CrCoB8 in P21212 by DFT (r2SCAN) -> calculated density 4.48 g cm⁻³, signed distance to the hull of all other phases (positive above) 64 meV atom⁻¹, E_coh 5.90 eV atom⁻¹, electronic density of states at the Fermi level N(E_F) 0.20 per eV per atom
Ni2Pt3O8 in R-3m, No. 166 by DFT (r2SCAN) -> maximum atomic magnetic moment μ_max 1.64 μB, μ_0M_s 0.00 T, energy change from FM to the most stable non-FM ordering -109 meV per magnetic atom
BiMnNbO6 in P312, No. 149 by DFT (r2SCAN) -> heat of formation -2.18 eV atom⁻¹
Rb2HfF6 in Fm-3m, No. 225 by DFT (r2SCAN) -> heat of formation -3.65 eV atom⁻¹
PdZn in P213, No. 198 by DFT (PBE) -> bulk modulus B_0 130 GPa
In2AlRhS6 in R3, No. 146 by r2SCANh -> heat of formation -0.85 eV atom⁻¹
PbBeO2 in C2221 by r2SCAN+rVV10 -> bulk modulus B_0 46 GPa
Ba2FeSbO6 in Fm-3m, No. 225 by DFT (r2SCAN) -> total magnetic moment per atom 0.00 Bohr magnetons per atom